| Formula | Case | Functional | Remark | ΔE_max of the proposed path vs. separately adsorbed reactants [eV] |
|---|---|---|---|---|
| Langmuir–Hinshelwood reaction between Mo(NH2)I2* and H* giving Mo(NH2)I* and HI* on Mo/N-terminated beta-Mo2N(001) | - | optB88-vdW//rev-vdW-DF2 | the same calculation in rev-vdW-DF2 missed its lab check; the program warned about an electronic state; no saddle, and the path may rise further | 1.89 |
| dmap + HCOOH → Hdmap + HCOO, all adsorbed on Cu(111) | Hdmap: 1-dimethylamino-2-propanol, dmap: 1-dimethylamino-2-propoxide | RPBE//rev-vdW-DF2 | no saddle, as the path falls straight to the products | 0.06 |